WMoRu6 (P-6m2), -0.75% uniaxial strain along [1-100] by PBE → lattice constant a 5.471 angstrom, c-axis length 4.367 angstrom, ρ 12.94 g/cc, mean nearest-neighbor separation 2.696 angstrom, shortest Ru–X distance (X in the first shell) 2.695 angstrom, maximum first-shell bond length around ruthenium 2.766 angstrom
potassium lanthanum ruthenium oxide (KLaRu$_{2}$O$_{6}$) (P4/mmm), +1.2% axial strain in the [001] direction by PBE → lattice constant a 3.985 angstrom, c-axis length 7.826 angstrom, ρ 6.361 g/cc, mean nearest-neighbor separation 2.122 angstrom, shortest O–X distance (X in the first shell) 1.897 angstrom, maximum first-shell bond length around oxygen 2.015 angstrom